the reaction Si2H6* → SiH3SiH2* + H* on Si-terminated tetragonal MoSi2(112) precovered with 7.3 O per nm², 1.24 nm² cell; rev-vdW-DF2 (remark: this method missed its lab check on clean surfaces' barriers; the surface itself rearranges; the layer rearranges into a lower form than its reference; counts from the reactant's rearranged layer; may include a further rebuilding of the surface; a lower path may have been missed); reverse activation energy relative to the separately adsorbed products 0.78 eV
surface step Si3H8* + Br* → SiH3SiH2SiH2* + HBr* on Si-terminated tetragonal WSi2(112) with 6.4 Br per nm² already adsorbed, surface cell area 1.24 nm²; r2SCAN+rVV10//rev-vdW-DF2 (remark: the same calculation in rev-vdW-DF2 missed its lab check on clean surfaces' barriers; the surface itself rearranges; the layer rearranges into a lower form than its reference; the layer has a lower arrangement that the search missed; the barrier may be too high, as the path starts above the reactants' lowest state; the layer rearranges into a higher form than its reference, and a lower one may exist); reverse activation energy relative to the separately adsorbed products 1.08 eV
splitting of surface-bound Si2H6 into 2 surface-bound SiH3 fragments on the (321) face of molybdenum already carrying 3.6 N(CH3)2 per square nanometer, surface cell area 1.11 nm²; r2SCAN+rVV10//rev-vdW-DF2 (remark: the same calculation in rev-vdW-DF2 missed its lab check on clean surfaces' barriers; an adsorbed state may be short-lived; the layer rearranges into a higher form than its reference, and a lower one may exist; getting through the layer probably has a higher barrier; only an estimate, as no saddle converged; the top lies below the separated reactants or products); reverse activation energy relative to the separately adsorbed products 3.40 eV
dissociation of adsorbed SiH2Cl2 into SiH2Cl* and Cl* on the Ni/Si-terminated (111) surface of NiSi at a Cl precoverage of 6.9 nm⁻², surface cell area 1.16 nm²; r2SCAN+rVV10//rev-vdW-DF2 (remark: the same calculation in rev-vdW-DF2 missed its lab check on clean surfaces' barriers; the layer rearranges into a higher form than its reference, and a lower one may exist); reverse activation energy relative to the separately adsorbed products 1.31 eV